Within r²SCAN, SnMg$_2$SrGe in I4mm, #107 (remark: metallic, and in good metals electrons carry most of the heat) is found to have a bulk modulus divided by modulus of rigidity of 1.62, a longitudinal sound velocity of 4.47 km s⁻¹, a S-wave velocity V$_S$ of 2.60 km s⁻¹, an average sound velocity of 2.88 km s⁻¹, a θ$_D$ of 291 K and a κ$_{ph}$,min of 0.62 W/mK.
Within r²SCAN, PdCo$_3$Sc$_4$ in P4/mmm, #123 (remark: metallic, and in good metals electrons carry most of the heat) is found to have a bulk modulus divided by modulus of rigidity of 1.69, a longitudinal sound velocity of 5.60 km s⁻¹, a S-wave velocity V$_S$ of 3.22 km s⁻¹, an average sound velocity of 3.58 km s⁻¹, a θ$_D$ of 421 K and a κ$_{ph}$,min of 1.0 W/mK.
Within r2SCAN+rVV10, HgGeTe in P3m1, #156 (remark: metallic, and in good metals electrons carry most of the heat) is found to have a bulk modulus divided by modulus of rigidity of 1.80, a longitudinal sound velocity of 2.25 km s⁻¹, a S-wave velocity V$_S$ of 1.27 km s⁻¹, an average sound velocity of 1.41 km s⁻¹, a θ$_D$ of 140 K and a κ$_{ph}$,min of 0.30 W/mK.
Within r²SCAN, CuPt$_6$Ba$_2$Si in R$\bar{3}$m, #166 (remark: metallic, and in good metals electrons carry most of the heat) is found to have a bulk modulus divided by modulus of rigidity of 3.40, a longitudinal sound velocity of 3.72 km s⁻¹, a S-wave velocity V$_S$ of 1.71 km s⁻¹, an average sound velocity of 1.93 km s⁻¹, a θ$_D$ of 209 K and a κ$_{ph}$,min of 0.53 W/mK.
Cr$_3$AgO$_8$ in C2/m, #12 was studied in r2SCAN+U, where its bulk modulus divided by modulus of rigidity equals 1.82, its longitudinal sound velocity equals 4.76 km s⁻¹, its S-wave velocity V$_S$ equals 2.68 km s⁻¹, its average sound velocity equals 2.98 km s⁻¹, its θ$_D$ equals 375 K and its κ$_{ph}$,min equals 1.0 W/mK.
Experiment gives SnMg2O4 (Fd-3m) a longitudinal speed of sound of 6.83 km/s (spinel, polycrystal) and a transverse speed of sound of 3.91 km/s (spinel, polycrystal). Within r²SCAN, normal spinel SnMg$_2$O$_4$ in Fd$\bar{3}$m, #227 is found to have a bulk modulus divided by modulus of rigidity of 2.16, a longitudinal sound velocity of 7.23 km s⁻¹, a S-wave velocity V$_S$ of 3.87 km s⁻¹, an average sound velocity of 4.32 km s⁻¹, a θ$_D$ of 574 K and a κ$_{ph}$,min of 1.7 W/mK.
SnTmGe in Cmcm, #63 was studied in r²SCAN (remark: metallic, and in good metals electrons carry most of the heat), where its bulk modulus divided by modulus of rigidity equals 1.60, its longitudinal sound velocity equals 3.95 km s⁻¹, its S-wave velocity V$_S$ equals 2.31 km s⁻¹, its average sound velocity equals 2.56 km s⁻¹, its θ$_D$ equals 269 K and its κ$_{ph}$,min equals 0.59 W/mK.
ZnLiF$_3$ in R3c, #161 was studied in r²SCAN, where its bulk modulus divided by modulus of rigidity equals 2.12, its longitudinal sound velocity equals 5.60 km s⁻¹, its S-wave velocity V$_S$ equals 3.01 km s⁻¹, its average sound velocity equals 3.36 km s⁻¹, its θ$_D$ equals 462 K and its κ$_{ph}$,min equals 1.4 W/mK.
apatite-type V$_3$Sr$_5$O$_{12}$Br was studied in r²SCAN, where its bulk modulus divided by modulus of rigidity equals 1.86, its longitudinal sound velocity equals 4.74 km s⁻¹, its S-wave velocity V$_S$ equals 2.65 km s⁻¹, its average sound velocity equals 2.95 km s⁻¹, its θ$_D$ equals 348 K and its κ$_{ph}$,min equals 0.88 W/mK.
V$_4$HgO$_{10}$ in C2/m, #12 was studied in r2SCAN+U (remark: metallic, and in good metals electrons carry most of the heat), where its bulk modulus divided by modulus of rigidity equals 2.04, its longitudinal sound velocity equals 4.85 km s⁻¹, its S-wave velocity V$_S$ equals 2.64 km s⁻¹, its average sound velocity equals 2.95 km s⁻¹, its θ$_D$ equals 373 K and its κ$_{ph}$,min equals 1.0 W/mK.
Within r²SCAN, Zn$_4$Au$_5$Cu in P4/mmm, #123 (remark: metallic, and in good metals electrons carry most of the heat) is found to have a bulk modulus divided by modulus of rigidity of 7.07, a longitudinal sound velocity of 3.43 km s⁻¹, a S-wave velocity V$_S$ of 1.18 km s⁻¹, an average sound velocity of 1.35 km s⁻¹, a θ$_D$ of 161 K and a κ$_{ph}$,min of 0.52 W/mK.
Ni$_6$MnV in P4/mmm, #123 was studied in r²SCAN (remark: metallic, and in good metals electrons carry most of the heat), where its bulk modulus divided by modulus of rigidity equals 2.01, its longitudinal sound velocity equals 6.34 km s⁻¹, its S-wave velocity V$_S$ equals 3.47 km s⁻¹, its average sound velocity equals 3.87 km s⁻¹, its θ$_D$ equals 518 K and its κ$_{ph}$,min equals 1.5 W/mK.
Within r2SCAN+U, ReNiF$_6$ in R$\bar{3}$, #148 is found to have a bulk modulus divided by modulus of rigidity of 1.27, a longitudinal sound velocity of 3.55 km s⁻¹, a S-wave velocity V$_S$ of 2.20 km s⁻¹, an average sound velocity of 2.42 km s⁻¹, a θ$_D$ of 311 K and a κ$_{ph}$,min of 0.82 W/mK.
Within r²SCAN, Pd2AgGa2 in P4/mbm (remark: metallic, and in good metals electrons carry most of the heat) is found to have a bulk modulus divided by modulus of rigidity of 3.21, a longitudinal sound velocity of 4.48 km s⁻¹, a S-wave velocity V$_S$ of 2.10 km s⁻¹, an average sound velocity of 2.37 km s⁻¹, a θ$_D$ of 284 K and a κ$_{ph}$,min of 0.78 W/mK.
Within r2SCAN+rVV10, GeAs4Se7 in P-3m1 is found to have a bulk modulus divided by modulus of rigidity of 1.52, a longitudinal sound velocity of 3.75 km s⁻¹, a S-wave velocity V$_S$ of 2.22 km s⁻¹, an average sound velocity of 2.46 km s⁻¹, a θ$_D$ of 258 K and a κ$_{ph}$,min of 0.57 W/mK.
Within r²SCAN, Sc4CTe2S in P2/m (remark: metallic, and in good metals electrons carry most of the heat) is found to have a bulk modulus divided by modulus of rigidity of 1.45, a longitudinal sound velocity of 5.91 km s⁻¹, a S-wave velocity V$_S$ of 3.54 km s⁻¹, an average sound velocity of 3.92 km s⁻¹, a θ$_D$ of 431 K and a κ$_{ph}$,min of 0.98 W/mK.